HSE predicts that a substitutional Ti impurity at the Hf site paired with the H interstitial (Ti_Hf–Hᵢ) in ferroelectric orthorhombic HfO₂ (charge -3, spin 1, about C1 symmetry, nucleus: O with 3 Hf at 2.11 to 2.18 Å and 1 Ti at 2.18 Å, 2.18 Å from the atom with the most spin) (remark: the electron may be partly the host's own) has an integrated p spin density inside the atomic PAW sphere of 0.002 electrons.
HSE gives a substitutional Hf impurity at the Al site paired with a substitutional N impurity at the O site (Hf_Al–N_O) in theta-Al₂O₃ (charge -1, spin 1/2, on the Al site with 6 O at a mean 1.93 Å and the O site with 4 Al at a mean 1.93 Å, about Cs symmetry, nucleus: O with 3 Al at 1.77 to 1.86 Å, 3.4 Å from the atom with the most spin) an integrated p spin density inside the atomic PAW sphere of 0.015 electrons.
HSE gives a substitutional La impurity at the Zr site paired with a substitutional Ta impurity at the Zr site (La_Zr–Ta_Zr) in monoclinic ZrO₂ (charge +1, spin 1/2, about C1 symmetry, nucleus: O with 1 O at 2.09 Å, 1 Ta at 2.12 Å and 3 Zr at 2.22 to 2.71 Å, with the most spin) (remark: a lower, rearranged state exists) an integrated p spin density inside the atomic PAW sphere of 0.484 electrons.
HSE predicts that C on N's site next to Ca on Al's site in wurtzite AlN (P63mc) (charge -1, spin 1/2, about C3v symmetry, nucleus: N with 4 Al at 1.87 to 1.90 Å, 2.86 Å from the atom with the most spin, mean of 3 alike) has an integrated p spin density inside the atomic PAW sphere of 0.029 electrons.